DFT results

We ran PBEsol on HSE06 geometries on La on Zr's site in monoclinic ZrO2 in P21/c (charge +1, spin 1, about C1 symmetry, nucleus: Zr with 7 O at 2.01 to 2.35 Å, 2.13 Å from the atom with the most spin) (remark: a lower, rearranged state exists; the isotropic part is numerically unsure by about 3 MHz; the isotropic part lacks core polarization) and found that its ⁹¹Zr isotropic hyperfine coupling constant is 5.22 MHz.

We ran r2SCAN on HSE06 geometries on a vacancy of O next to interstitial H in HfZrO4 in Pc (polar orthorhombic phase, Hf and Zr in alternate (001) planes, charge -2, spin 1/2, on the O site with 1 Hf and 2 Zr at a mean 2.11 Å, about C1 symmetry, nucleus: Zr with 1 H at 1.99 Å and 6 O at 2.12 to 2.48 Å, with the most spin) (remark: hardly checked against measurements for such a metal; much of the isotropic part may be the PAW potential's error; the isotropic part is numerically unsure by about 3 MHz; the orbital term is left out, and may be large; the isotropic part lacks core polarization; in a test radical the isotropic part was over 25% off the all-electron value) and found that its ⁹¹Zr isotropic hyperfine coupling constant is -61.9 MHz.

When a vacancy of Zr in ZrSiO4 in I41/amd (charge -3, spin 1/2, about Cs symmetry, nucleus: Zr with 8 O at 2.10 to 2.31 Å, 4.22 Å from the atom with the most spin) is calculated with DD-PBE0 on HSE06 geometries (remark: this charge is never the stable one; the state is in doubt; the isotropic part is numerically unsure by about 3 MHz; the isotropic part lacks core polarization), the ⁹¹Zr isotropic hyperfine coupling constant is 0.92 MHz.